Simulation summary

Task: estimate the r2SCAN+U result for A-site-ordered perovskite SrCu₃Ti₄O₁₂.
Answer: max. atomic moment 0.69 μB, magnetization 0.00 T and energy of the lowest non-ferromagnetic order relative to the ferromagnetic state -3 meV per magnetic atom

Q: What does r2SCAN+rVV10 give for triclinic GdCuHg₁₀Se₄S₈ (space group P1, No. 1) (remark: the magnetic order is undecided)?
A: The max. atomic moment is 6.97 μB, the magnetization is 0.13 T and the energy of the lowest non-ferromagnetic order relative to the ferromagnetic state is 0.0 meV per magnetic atom.

Task: estimate the r²SCAN result for monoclinic lithium titanium tantalum nitride LiTiTa₃N₅ (space group C2/m, No. 12) (remark: the magnetic order is undecided).
Answer: max. atomic moment 0.12 μB, magnetization 0.01 T, absolute value of the spin polarization at E_F 14 % and energy of the lowest non-ferromagnetic order relative to the ferromagnetic state 0.7 meV per magnetic atom

Q: What does r2SCAN+U give for rhombohedral zinc iron oxide ZnFe₂O₄ (space group R-3, No. 148)?
A: The max. atomic moment is 3.73 μB, the magnetization is 0.00 T and the energy of the lowest non-ferromagnetic order relative to the ferromagnetic state is -265 meV per magnetic atom.
In experiments on ZnFe2O4 (spinel, Fd-3m), the ordered moment is 4 μB (for Fe, extrapolated to 0 K) and the saturation magnetisation is 0.276 T (film, nanostructure, sputtered, annealed 300 C in air, nanocrystalline, cation-disordered, field in plane).

Q: What does r²SCAN give for tetragonal Ca-Sc-Ru compound Ca₂ScRu₂ (space group I4/mmm, No. 139) (remark: the magnetic order is undecided)?
A: The max. atomic moment is 0.33 μB, the magnetization is 0.00 T, the absolute value of the spin polarization at E_F is 0.00 % and the energy of the lowest non-ferromagnetic order relative to the ferromagnetic state is -1 meV per magnetic atom.

Task: estimate the r2SCAN+rVV10 result for In2Cr3Cl8 (space group P-3m1) (remark: the magnetic order is undecided).
Answer: max. atomic moment 3.45 μB, magnetization 0.41 T and energy of the lowest non-ferromagnetic order relative to the ferromagnetic state 0.4 meV per magnetic atom

Q: What does r²SCAN give for monoclinic copper ruthenium vanadium oxide Cu₇RuV₈O₃₂ (space group C2/m, No. 12) (remark: the magnetic order is undecided)?
A: The max. atomic moment is 1.43 μB, the magnetization is 0.11 T, the absolute value of the spin polarization at E_F is 100 % and the energy of the lowest non-ferromagnetic order relative to the ferromagnetic state is 1 meV per magnetic atom.

Task: estimate the r²SCAN result for cubic Zr-V-Ni compound ZrVNi₄ (space group F-43m, No. 216) (remark: the magnetic order is undecided).
Answer: max. atomic moment 2.19 μB, magnetization 0.00 T, absolute value of the spin polarization at E_F 0.00 % and energy of the lowest non-ferromagnetic order relative to the ferromagnetic state -2 meV per magnetic atom

Task: estimate the r2SCAN+U result for rhombohedral calcium iron oxide Ca₂Fe₂O₅ (space group R-3m, No. 166).
Answer: max. atomic moment 3.70 μB, magnetization 0.00 T and energy of the lowest non-ferromagnetic order relative to the ferromagnetic state -122 meV per magnetic atom
As measured, Ca2Fe2O5 (Pnma) has an ordered moment of 4.5 μB (for Fe, 4.2 K).

Q: What does r²SCAN give for rhombohedral gadolinium scandium oxide GdSc₁₅O₂₄ (space group R-3, No. 148) (remark: the magnetic order is undecided)?
A: The max. atomic moment is 6.83 μB, the magnetization is 0.17 T and the energy of the lowest non-ferromagnetic order relative to the ferromagnetic state is 0.0 meV per magnetic atom.

Q: What does r²SCAN give for FeAu6HgBi4Sb12 (space group R-3)?
A: The max. atomic moment is 2.81 μB, the magnetization is 0.00 T and the absolute value of the spin polarization at E_F is 0.00 %.

Task: estimate the r²SCAN result for trigonal LiB₆N₄ (space group P-3, No. 147) (remark: the magnetic order is undecided).
Answer: max. atomic moment 0.02 μB, magnetization 0.01 T and absolute value of the spin polarization at E_F 59 %